{"formula": "Te", "sg": "C2/m", "xc": "GGA-PBEsol", "avg. Fermi velocity vF [10⁵ m/s]": 7.613, "energy per atom referenced to the P3221 structure [meV atom⁻¹]": 21.21}
{"formula": "CoNiSnSi", "sg": "P4mm", "case": "on the lattice of CoNiGeSi", "xc": "DFT-LDA", "avg. Fermi velocity vF [10⁵ m/s]": 3.831}